DFT results

We ran hybrid DFT (HSE06) on monoclinic K3Rb3H4Br2 (#5) and found that its average distance from the Br site to its 6 nearest neighbors is 3.289 Å.